DFT results

a collision-limit estimate on r2SCAN-D4//PBE0-D3(BJ) run on gas-phase reaction SeH(iPr) → SeH + iPr (remark: not checked against measurements) finished: log10 of an upper bound on the high-pressure rate constant in s⁻¹ (200 °C) = -7.7, log10 of an upper bound on the high-pressure rate constant in s⁻¹ (300 °C) = -3.3, log10 of an upper bound on the high-pressure rate constant in s⁻¹ (400 °C) = -0.1
DD-PBE0 on HSE06 geometries run on beta-silicon nitride (space group P63/m, #176), Pt interstitial, charge -1, spin 1/2, about C3h symmetry, nucleus: N with 3 Si at 1.73 to 1.74 Å, 5.42 Å from the atom with the most spin, mean of 6 alike (remark: this charge is never the stable one) finished: isotropic ¹⁴N hyperfine coupling a = 0.95 MHz, axial ¹⁴N hyperfine coupling b (A∥ = a + 2b) = 0.11 MHz, quadrupole coupling eQVzz/h of ¹⁴N = -2.42 MHz, net spin on the atom (in its Voronoi cell) = 0.002 electrons
PBE0-D3(BJ)//ωB97X-D3(BJ) run on gaseous IrO2H2, name: dihydridodioxoiridium (remark: not checked against measurements) finished: vertical ionization energy = 9.72 eV, adiabatic ionization energy = 9.36 eV, vertical electron affinity = 1.45 eV
r2SCAN+rVV10 run on CF4 adsorbed on fluorinated monoclinic HfO2(001) with 7.6 bridging F per nm², coverage 0.95 per nm², intact (remark: one of several forms of this termination; the surface is metastable, as it has a lower form) finished: deformation energy of the surface = 0.03 eV, deformation energy of the adsorbate = 0.03 eV, interaction energy of the deformed adsorbate and surface = -0.48 eV, nonlocal dispersion term of the adsorption energy = -0.23 eV, zero-point energy change on adsorption = 0.02 eV, highest harmonic wavenumber of the adsorbate = 1281 cm-1